DFT results

Compound & Space group & System & Method & Remark & Result & observed \\
\hline
amorphous SiO2 with 4.1 OH per nm² & - & reaction [CHO2]* + Hf(NMe2)4 → NMe2* + [CHO2]Hf(NMe2)3 (Hf(NMe2)4 = tetrakis(dimethylamido)hafnium) at a full inhibitor layer of HCOOH (bound by HCOOH + OH* → CHO2* + H2O; 4.1 per nm²), less one molecule per cell,, 1.45 nm² cell, gas at 10 Pa & transition-state theory on rev-vdW-DF2//r2SCAN+rVV10 & not checked against measurements; a higher saddle may lie on the way; one patch of a glass that a learned potential made; the slab has a lower form; with estimated vibrations & log10 of the rate constant of the reaction from the adsorbed state in s⁻¹ (250 °C) 3.7 & - \\
Si & - & Tl_Si defect, charge -1, no free-carrier scattering, 1e20 defects/cm³ & PBEsol (partly with r2SCAN force constants) + T-matrix and Boltzmann transport & the same calculation in r2SCAN missed its lab check on dopants that give free carriers & lattice thermal conductivity at 300 K (free paths limited by boundaries to 20 nm) 11.8 W/(m K); lattice thermal conductivity at 300 K (free paths limited by boundaries to 100 nm) 22.1 W/(m K); lattice thermal conductivity at 300 K (free paths limited by boundaries to 1000 nm) 32.3 W/(m K) & - \\
YF3(s) & Pnma & etch reaction YF3(s) + H2(g) → YHF2(g) + HF(g) & RPBE//r2SCAN+rVV10 & only r2SCAN+rVV10 has a lab check's verdict & overall reaction energy per atom removed 4.90 eV & - \\
calcium tin oxide (Ca2SnO4) & Pbca, orthorhombic & - & HSE06 on r2SCAN+rVV10 geometries & - & calculated band gap 4.85 eV & Ca2SnO4 (Pbam): band gap = 5.05 eV \\
zinc-blende GaAs & F-43m & interstitial Ti, in the lowest form on its migration path & r2SCAN & this method missed its lab check & relaxation volume (charge +2, Fermi level at the valence band top) 16.3 Å³; relaxation volume (charge +2, Fermi level at the conduction band bottom) 51.8 Å³ & - \\
indium gallium zinc oxide (InGaZnO4) & P2/m, monoclinic & Li_Zn defect, Ga and Zn ordered in rows, charge 0, spin 1/2, about C1 symmetry, nucleus: O with 2 Ga at 1.86 to 2.12 Å and 2 Zn at 2.03 to 2.04 Å, 2.64 Å from the atom with the most spin & HSE06 & - & net p spin on the atom (in its PAW sphere) 0.047 electrons & - \\
non-crystalline In–Ga–Zn oxide with [In]:[Ga]:[Zn] = 1:3:2 & - & In atom (neighbours O at 2.09, 2.11, 2.16, 2.16, 2.24 and 2.32 Å; nearest metal Ga at 2.91 Å), defect-free, quenched sample 3 & HSE06 ΔSCF on r2SCAN geometries & not checked against measurements; a learned potential made the glass & core-level In 3d binding-energy shift (relative to its element's mean in the defect-free film) -0.23 eV & - \\
RuAl intermetallic & Pm-3m, cubic & Ga_Ru at the unstable stacking fault (USF) of the [001](110) slip system & PBEsol on r2SCAN geometries & not checked against measurements; the straight path's top, though a path that relaxes sideways is lower & segregation energy (on the site nearest the fault plane, negative if bound) 0.069 eV; segregation energy (on the lowest site near the fault, negative if bound) 0.002 eV & - \\
first transition state in the aqueous cleavage of the Zn-O bond of Zn(OH)(H2O)2-OZn(OH)(H2O)2 (a cluster model of an oxide of In, Ga, Zn or Sn, such as IGZO or ITO) by H2SO4 & - & 3 further explicit waters, etchant at 1 mol/L, its parts already together, a path on which the metal first binds the new group; at this point: Zn-O forms & ωB97M-V/SMD//B3LYP-D4 & - & Zn-O Wiberg bond order (bond to the leaving group) 0.21; intrinsic atomic orbital charge on the central Zn 1.56 e; intrinsic atomic orbital charge on the leaving O -1.18 e & - \\
Y3Pd4 intermetallic & R-3, rhombohedral & r2SCAN structure & r2SCAN + Boltzmann transport with a constant mean free path & not checked against measurements & transverse orbital magnetoresistance Δρ/ρ (averaged over three axes, with field times mean free path at 100 T nm) 3.1 %; transverse orbital magnetoresistance Δρ/ρ (averaged over three axes, with field times mean free path at 1000 T nm) 61 %; longitudinal orbital magnetoresistance Δρ/ρ (averaged over three axes, with field times mean free path at 100 T nm) 1.7 %; longitudinal orbital magnetoresistance Δρ/ρ (averaged over three axes, with field times mean free path at 1000 T nm) 29 % & - \\
gas-phase reaction CH3N(CH3)CH2CHNCH3 → HN(CH3)2 + CH2CHNCH2 & - & - & PBE0-D3(BJ) & not checked against measurements & reaction enthalpy at 298 K 91.0 kJ/mol; reaction entropy at 298 K and 1 bar 170 J/(mol K) & - \\
threefold-coordinated Ge site (two Ge neighbors, one O neighbor) with Cl added to its dangling bond near the Al2O3/Ge(001) boundary & - & 0.8 Å into the Ge from interface 1, the upper (001) face of Ge against Al2O3 & r2SCAN & one site in one model; shallow levels aren't counted; a lower structure may be missing & stable charge across the gap of Ge 0.00 e & - \\
bare Ir(111) & - & O atom (bonded to C) of intact adsorbed CoCp(CO)2, coverage 0.98 per nm² & PBEsol ΔSCF on r2SCAN+rVV10 geometries & its lab check passed, but had no case like this; partly dissociated, with a bond stretched by over 18%; at best metastable, as a reacted form is lower & core-level O 1s binding energy (from the Fermi level, calibrated to one measured line) 531.27 eV & - \\
amorphous In-Ga-Zn oxide (In:Ga:Zn = 1:1:2) & - & Ga atom (bonded to 4 O; 3.75 Å from the defect) at interstitial H (charge -1; as a hydroxyl; nearest metals Zn at 2.4 Å, Zn at 2.5 Å, Zn at 2.6 Å, In at 2.8 Å and Zn at 3.1 Å) & LAK on r2SCAN geometries & such values missed their lab check; a learned potential made the glass; it may ionize in a larger cell; metals trap two of the electrons, and in HSE06 such forms are almost never as stable as charge +1 & quadrupole coupling C_Q of ⁷¹Ga -17.5 MHz & - \\
titanium silicide (TiSi2) & Fddd, orthorhombic & interstitial Cl diffusion, at rest Cl takes a site of Si and pushes that atom out, with a the shortest axis and c the longest, in the fastest direction, along [001], under 1 bar of Cl2, as if the solution stayed dilute and no compound formed & PBEsol + harmonic transition-state theory on rescaled r2SCAN geometries and vibrations & not checked against measurements & log10 of the permeability in atoms/(m s) (100 °C) -44.1; log10 of the permeability in atoms/(m s) (400 °C) -16.8; log10 of the permeability in atoms/(m s) (800 °C) -4.2 & - \\
amorphous MoO3 with an OH density of 4.1 nm⁻², as a model of native Mo oxide & - & reaction RuO4 → RuO4 (which only trades O with the surface, and is left with no bond to it), 1.46 nm² cell & optB88-vdW//r2SCAN+rVV10 & r2SCAN+rVV10 missed its lab check on barriers; from a constrained structure, not a true saddle; one patch of a glass that a learned potential made & activation barrier (from the adsorbed state) 1.09 eV; transition-state energy (relative to the separated reactants) 0.54 eV & - \\
polar orthorhombic (Pca21) HfO2 with Sm on 18.8% of the cation sites and compensating vacancies on 4.69% of the O sites & - & stress-free, one quasi-random Hf26Sm6O61 cell & LDA & the polar phase is strongly distorted & mean static permittivity (at fixed strain) 24.7; static permittivity along the long axis a (at fixed strain) 21.5; static permittivity along b (at fixed strain) 24.0; static permittivity along the polar axis c (at fixed strain) 28.8 & - \\
the gas-phase ion-pair formation e⁻ + SiFClBr → SiFBr⁺ + Cl⁻ + e⁻ & - & - & B2GP-PLYP-D3(BJ)//ωB97X-D3(BJ) & not checked against measurements & thermochemical threshold energy at 0 K 9.01 eV & - \\
the gas-phase ligand exchange WOF4 + BH3 → WH(O)F3 + BH2F & - & - & CCSD(T)//ωB97X-D3(BJ) & not checked against measurements & reaction enthalpy at 298 K -16.2 kJ/mol & - \\
monoclinic Hf0.5Zr0.5O2, space group P21/c, with Lu on 6.25% and Ta on 6.25% of cation sites & - & stress-free, one quasi-random Hf14Zr14Lu2Ta2O64 cell & PBEsol & - & mean static permittivity (at fixed strain) 19.7; lowest principal static permittivity (at fixed strain) 16.1; middle principal static permittivity (at fixed strain) 20.6; highest principal static permittivity (at fixed strain) 22.6 & - \\
beta-Si3N4 & - & P_Si-C_N complex, charge -1, spin 1/2, on the N site with 3 Si at a mean 1.74 Å, about Cs symmetry, nucleus: C with 1 P at 1.71 Å and 2 Si at 1.78 Å, part of the defect, 1.71 Å from the atom with the most spin & DD-PBE0 on HSE06 geometries & this charge is never the stable one & isotropic ¹³C hyperfine coupling a -5.71 MHz; axial ¹³C hyperfine coupling b (A∥ = a + 2b) 1.92 MHz; net spin on the atom (in its Voronoi cell) 0.019 electrons & - \\
Al3Sc intermetallic & Pm-3m, cubic & Cr_Al defect & RPBE & - & local magnetic moment of the Cr defect atom along the cell's 3.24 μB & - \\
reaction Rh(CH2CHCH2)3(g) + 5/2 SiH2Cl2(g) → RhSi(s) + 3 CH3CHCH2(g) + 3/2 SiCl2(g) + 2 HCl(g) & - & - & r2SCAN+rVV10//rev-vdW-DF2 & this method missed its lab check, putting depositions too far uphill & electronic reaction energy 0.43 eV; reaction free energy with each gas at 1 bar (200 °C) -1.90 eV; reaction free energy with each gas at 1 bar (300 °C) -2.40 eV; reaction free energy with each gas at 1 bar (400 °C) -2.88 eV & - \\
the gas-phase dissociative electron attachment e⁻ + MnI(CO) → Mn(CO)⁻ + I & - & - & ωB97M-V//ωB97X-D3(BJ) & not checked against measurements; spin-contaminated & thermochemical threshold energy at 0 K 2.45 eV & - \\